| Formula | Case | Theory | Remark | Result |
|---|---|---|---|---|
| H-covered Si$_{0.5}$Ge$_{0.5}$(100) surface (2×1, 1 H on each dimer atom) | etch step (*Ge)GeH3 + *Ge-H → *Ge + *Ge + GeH4(g) (GeH4 leaving, with a neighbour's H; once the site has reacted with 2 H2), periodic slab with a lateral area of 1.22 nm² | RPBE//r²SCAN+rVV10 | not checked against measurements; may include the relief of strain in an etched pit; one random arrangement of the alloy | energy change to the adsorbed products prior to desorption 0.56 eV |
| germanium (100) surface in the 2×1 reconstruction with one hydrogen atom at each end of every dimer | etch step (*Ge)GeH3 + *Ge-H → *Ge + *Ge + GeH4(g) (GeH4 leaving, with a neighbour's H; once the site has reacted with 2 H2), periodic slab with a lateral area of 1.28 nm² | HSE06-D3(BJ)//r²SCAN+rVV10 with a ωB97M-V cluster correction | not checked against measurements; may include the relief of strain in an etched pit | energy change to the adsorbed products prior to desorption 1.44 eV |
| Al(CH$_{3}$CH(CH$_{2}$)CH$_{3}$)Cl* → AlCl* + CH$_{3}$CH(CH$_{2}$)CH$_{3}$* on the Al-terminated D0_23-ZrAl$_{3}$(110) surface | - | r²SCAN+rVV10//rev-vdW-DF2 | this method puts whole depositions too far uphill | reaction energy with each species adsorbed separately 0.39 eV |
| surface reaction N(CH$_{3}$)$_{3}$* → CH$_{3}$N(CH$_{2}$)CH$_{3}$* + H* over θ-CuAl$_{2}$(101) (Al/Cu termination) | - | rev-vdW-DF2 | not checked against measurements | reaction energy with each species adsorbed separately 0.36 eV |
| surface reaction Zn(acac)(ads) → Zn(ads) + acac(ads) on Pt(111) | acac: acetylacetonate | RPBE//rev-vdW-DF2 | this method puts whole depositions too far uphill | reaction energy with each species adsorbed separately 1.06 eV |
| CHCHNH$_{2}$(ads) → CHCHNH(ads) + H(ads) on Al-terminated Ni$_{2}$Al$_{3}$(10-11) | - | r²SCAN+rVV10//rev-vdW-DF2 | not checked against measurements | reaction energy with each species adsorbed separately -0.55 eV |
| reaction Si2H6* → SiH3SiH2* + H* on Si-terminated tetragonal MoSi2(112) precovered with 3.6 (Cp) per nm² | simulation cell of 1.65 nm² in the surface plane | optB88-vdW//rev-vdW-DF2 | not checked against measurements; the search may have missed a lower arrangement of the layer | reaction energy with each species adsorbed separately 0.15 eV |
| the reaction CH3OH* → CH2OH* + H* on Ru(0001) precovered with 5.9 C2H5 per nm² | 1.02 nm² cell | RPBE//rev-vdW-DF2 | not checked against measurements | reaction energy with each species adsorbed separately 0.85 eV |
| the reaction CH2CHCH* → CHCHCH* + H* on Al-terminated NiAl(100) | - | r²SCAN+rVV10//rev-vdW-DF2 | not checked against measurements | reaction energy with each species adsorbed separately -0.79 eV |
| surface reaction CH$_{3}$NH_ads → CH$_{3}$N_ads + H_ads on RuAl(110), Al/Ru termination | - | r²SCAN+rVV10//rev-vdW-DF2 | not checked against measurements; the slab's lower magnetic state isn't used | reaction energy with each species adsorbed separately -0.89 eV |
| otherwise H-terminated Si(110) | reaction BCl3(g) → BCl2* + Cl* (dissociative adsorption) at two top atoms that face each other across a trough (bare Si and bare Si), 1.25 nm² slab cell | HSE06-D3(BJ)//r²SCAN+rVV10 | not checked against measurements | overall reaction energy, from the separated reactants to the product -2.46 eV |
| H-covered InP(001)-2×2 | reaction SiH4(g) + H* → SiH3* + H2(g) (exchange with a surface group; the molecule's H atom bonds to the surface group's H atom, and the rest of the molecule stays on the surface) at a surface P atom, one H on each dimer, 1.39 nm² cell | HSE06-D3(BJ)//r²SCAN+rVV10 | not checked against measurements | ΔE$_{rxn}$ from the separated reactants to the separated products -0.21 eV; reaction energy at the most stable site found, from separated reactants to separated products -0.41 eV; ΔE$_{rxn}$ from the separated reactants to the adsorbed products, prior to desorption -0.26 eV |
| the reaction CH* → C* + H* on Rh(100) | - | rev-vdW-DF2 | not checked against measurements | reaction energy with each species adsorbed separately -0.20 eV |
| splitting of CCHCCH(O)CH$_{2}$CH$_{2}$CC* into co-products CCCH$_{2}$CH$_{2}$CH(C)O* and CHC* on the (100) face of iridium | - | rev-vdW-DF2 | not checked against measurements | reaction energy with each species adsorbed separately 0.02 eV |
| dissociation of Co(CH$_{3}$NC(CH$_{3}$)NCH$_{2}$)(Me-amd)* into Co(Me-amd)* and CH$_{3}$NC(CH$_{3}$)NCH$_{2}$* on Co/Si-terminated CoSi$_{2}$(110) | Me-amd: N,N'-dimethylacetamidinate | rev-vdW-DF2 | this method puts whole depositions too far uphill | reaction energy with each species adsorbed separately -2.37 eV |
| reaction Al(CH3CH(CH2)CH3)(Me-amd)* → Al(CH3CH(CH2)CH3)* + Me-amd* on Al/Cu-terminated η2-CuAl(001) (axes b < c < a) | Me-amd: N,N'-dimethylacetamidinate | RPBE//rev-vdW-DF2 | this method puts whole depositions too far uphill | reaction energy with each species adsorbed separately -0.12 eV |